First-principles data

Q: What does r2SCAN+rVV10 give for the etch step (*O)3Si(CH3) + HF(g) + H2O(g) → (*O)2SiF(CH3) + *OH + H2O(g) (HF breaking the Si-O back bond, with H2O as the proton's relay) on a-SiO2 with 4.1 Si-CH3 groups/nm² (at the Si that starts bonded to O at 1.62, O at 1.64, O at 1.67 and C at 1.85 Å, whose 1.62 Å bond breaks, 1.45 nm² cell) (remark: one patch of a glass that a learned potential made; one site of one small amorphous model)?
A: The ZPE correction to Ea (adsorbed state → TS) is -0.04 eV, the zero-point correction to the barrier measured from the separated reactants is 0.13 eV and the ZPE contribution to E_coads of both molecules before reaction is 0.17 eV.

Task: estimate the r2SCAN+rVV10 result for the etch step (*Si)3SiCl + Cl2(g) → (*Si)2SiCl2 + *SiCl (Cl2 breaking the Si-Si back bond) on Si(111) capped by a monolayer of H, one on each topmost Si (1.15 nm² cell).
Answer: ΔZPE of activation from the adsorbed state -0.01 eV, ΔZPE‡ (separated reactants → TS) 0.00 eV and zero-point energy contribution to the adsorption energy prior to reaction 0.01 eV